Computed values

compound	space group	system	functional	result
HfSn3O8 (hafnium tin oxide)	P-4m2	under uniaxial strain of -0.5% in the [001] direction	rMS-RPBEl	energy relative to the unstrained cell 0.206 meV/atom; uniaxial stress, positive in tension -0.666 GPa
Ta3Mo3Sb2 (tantalum molybdenum antimonide)	R32	-	r2SCAN+SOC	volume 17 Å³ per atom